First-principles data

* LuBN2 [I-42d]: r2SCAN meta-GGA formation energy per atom -1.19 eV atom⁻¹
* BaCO3 [R-3c]: r2SCAN meta-GGA formation energy per atom -2.38 eV atom⁻¹ [measured: BaCO3 (witherite, Pnma): formation enthalpy = -1216.3 kJ/mol (298 K)]